| Crystal | Space group | Case | Functional | Remark | Result | observed |
|---|---|---|---|---|---|---|
| MgFeGe | P6̄2m | - | PBE | - | magnetic moment 0.7 μB per atom | - |
| SnSi₅ | C2/m | - | GFN1-xTB (tight binding) | without LO-TO splitting | highest zone-center phonon 474 cm⁻¹ | - |
| InGaAl₂Se₆ | R3 | - | r2SCAN+D3(BJ) | - | electron effective mass 0.08 electron masses | - |
| Pd3Sb | I-4 | - | r2SCAN | doubtful: it includes the strain energy of another functional's geometry | formation energy -0.4 eV per atom | - |
| GaBP₂ | P3m1 | -1.6% equibiaxial strain in (0001) | HSE06@PBE | - | computed band gap 0.8 eV | - |
| Al5P4As | Imm2 | - | PBE | doubtful | electron effective mass 0.33 electron masses | - |
| MgZnO₂ | P3m1 | -1% equibiaxial strain in (0001) | LDA | - | electron effective mass 0.29 electron masses | - |
| HfZr2SiO8 | Cmm2 | - | PBE | - | lattice constant a 6.657 Å; lattice constant b 6.684 Å; lattice constant c 6.269 Å; density 6.155 g/cm³; mean distance to the nearest neighbour 1.939 Å | - |
| Cd₂STe | R3m | +2% axial strain in the [11̄00] direction | PBEsol | - | energy relative to the unstrained cell 1.392 meV/atom; uniaxial stress, positive in tension 0.873 GPa | - |
| BaSiO₃ | Amm2 | +1% equibiaxial strain in (001) | rigid-ion Morse (force field) | - | energy relative to the unstrained cell 2.077 meV/atom; mean in-plane stress, positive in tension 2.450 GPa | - |
| hexagonal Ge2Sb2Te5 | P-3m1 | -2.4% biaxial strain in the (0001) plane, other dimensions held | rVV10 | - | computed band gap 0.2 eV | unstrained Ge2Sb2Te5 (hexagonal, P-3m1): optical gap = 0.5 eV |
| Tl₃AsSe₂S | Cm | at a pressure of 2 GPa | PW91 | - | computed smallest direct gap 0.152 eV | - |